hybrid DFT (HSE06) run on ZnMnS2 (P3m1), spins alternating (0001) planes finished: theoretical bandgap = 2.50 eV
DFT (r2SCAN) run on Pd3NbGe2 (P63/mmc), on the lattice of NbNi3Ge2 finished: reflectance R at λ = 589 nm = 56.24 %, refractive index at 589 nm = 3.214, extinction coefficient κ (λ = 589 nm) = 3.409, refractive index at 193 nm = 1.911, extinction coefficient κ (λ = 193 nm) = 2.070
MS1 run on AgPt (R-3m) finished: atomic volume = 15.6 Å3/atom
SOGGA run on BaCaTaNbO6 (F-43m) finished: DOS near EF (about ±0.2 eV) = 0.248 states/eV per atom
EAM (force field) run on Ag8TaZr (C2/m) finished: softest optical mode frequency at q = 0 (negative if unstable) = 11.01 1/cm
DFT-PBEsol run on In4CaAs2 (C2/m) finished: theoretical bandgap = 0.00 eV
DFT-PBEsol run on ZrHfSiO6 (I4mm) finished: hole effective mass (harmonic mean over directions) = 0.992 m0
MACE-MPA-0 (machine-learned potential) run on FeCs2BrF6 (I4/mmm), -1.2% uniaxial strain along [110] finished: E(ε) − E(0) = 0.303 meV per atom, σ_uniaxial (tensile > 0) = -0.388 GPa
hybrid DFT (HSE06) run on Cd2PbSeTe2 (P3m1) finished: lattice constant a = 4.587 Å, c = 24.14 Å, ρ_calc = 5.785 g cm⁻³, nearest-neighbor distance averaged over all atoms = 2.826 Å, minimum distance from Te to its nearest neighbors = 2.809 Å, maximum first-shell Te–neighbour separation r_max = 3.279 Å
PBEsol+DMFT run on Cu3BaO4 (Cmmm), +2.25% uniaxial strain along [001] finished: largest long-lived d-shell local moment in the paramagnetic state = 0.463 μB, largest instantaneous d-shell moment m_inst = 0.911 μB, quasi-particle mass in units of the bare band mass = 3.189
DFT (LDA) run on Ba3OS2 (P-3m1), P3m1 order with 33% unlike pairs (remark: doubtful: it includes the strain energy of another functional's geometry) finished: configurational energy relative to the ordered P-3m1 structure containing 33% unlike pairs = 0.008 meV per atom
BLYP run on TiCo2Si6 (P-3m1), -2% biaxial strain in the (11-20) plane finished: DOS near EF (about ±0.2 eV) = 0.368 states/eV per atom
DFT-PBEsol run on Pb2Lu2O7 (Fd-3m) finished: enthalpy of formation = -2.14 eV atom⁻¹
EAM (force field) run on Co2AgAl (P4/mmm) (remark: without LO-TO splitting) finished: highest-frequency Γ mode without LO–TO splitting = 301 1/cm
r2SCANh run on NbLi3S2Se2 (Cmm2), +0.8% biaxial strain in the (100) plane finished: theoretical minimum direct energy gap = 3.735 eV
DFT-PBEsol run on Bi2ZnK2Cs2 (R-3m) finished: incompressibility = 11 GPa
PBEsol+SOC run on Rh2MnIn (P4/mmm), spins parallel finished: maximum spin magnetic moment on a single atom = 3.526 μB, maximum absolute local orbital moment = 0.025 μB
SCAN0 run on HfZrO4 (Cmmm), +1.5% shear strain between [100] and [001] finished: theoretical minimum direct energy gap = 6.417 eV
DFT (r2SCAN) run on NiHfGe (P-62m) finished: enthalpy of formation = -0.72 eV atom⁻¹
PET-MAD-S 1.6 (machine-learned potential) run on SnAgFrCl2F4 (C2), -0.8% biaxial strain in the (001) plane finished: atomic volume = 25.1 Å3/atom
hybrid DFT (HSE06) run on PdGeS (Pca21), +1.5% biaxial strain in the (010) plane, other dimensions held finished: nearest-neighbor distance averaged over all atoms = 2.362 Å, minimum distance from Ge to its nearest neighbors = 2.303 Å, maximum first-shell Ge–neighbour separation r_max = 2.502 Å
SevenNet-0 (machine-learned potential) run on Ti2Co3Ge (P63/mmc) finished: atomic volume = 12.9 Å3/atom
DFT-PBEsol run on Li6UO6 (hexalithium uranate) (R-3m), +2% biaxial strain in the (0001) plane (remark: doubtful) finished: hole effective mass (harmonic mean over directions) = 2.431 m0
DFT-PBEsol run on β-dialuminium titanium pentaoxide (Cmcm), +2% uniaxial strain along [001], other dimensions held finished: hole effective mass (harmonic mean over directions) = 1.067 m0, E(ε) − E(0) = 3.373 meV per atom, σ_uniaxial (tensile > 0) = 5.571 GPa
PET-OMat-S (machine-learned potential) run on ZnPdPt2Mg4 (R-3m) finished: atomic volume = 16.3 Å3/atom
DFT-PBEsol run on rock-salt BaO (Fm-3m), +1.5% shear strain between [001] and [110] (remark: doubtful) finished: conduction-band effective mass = 0.49 m0 [measured: unstrained BaO (phase not stated): electron mass 0.86 m_e (500 to 700 K, polaron, Hall mobility)]
hybrid DFT (HSE06) run on Ti3Pt2Si4 (P3m1) finished: theoretical bandgap = 0.00 eV
MACE-MPA-0 (machine-learned potential) run on YMnPtP2 (I-4m2) finished: Hill-averaged shear modulus GH = 57.93 GPa, Hill Young's modulus EH = 151.3 GPa, stiffness matrix element C11 = 222.3 GPa, stiffness matrix element C12 = 97.52 GPa, stiffness matrix element C13 = 85.94 GPa, stiffness matrix element C33 = 189.5 GPa
hybrid DFT (HSE06) run on Ni5Cd (Cmmm) (remark: doubtful: it includes the strain energy of another functional's geometry) finished: enthalpy of formation = 0.05 eV atom⁻¹
hybrid DFT (HSE06) run on Sc3Pd4Zn2 (C2/m) finished: DOS near EF (about ±0.2 eV) = 0.374 states/eV per atom
SevenNet-0 (machine-learned potential) run on ZnRhLa (P-62m) (remark: without LO-TO splitting) finished: highest-frequency Γ mode without LO–TO splitting = 161 1/cm
DFT (r2SCAN) run on Zn2LaSi2N (Cmmm), on the lattice of LaMn2Si2N finished: DOS near EF (about ±0.4 eV) = 0.386 states/eV per atom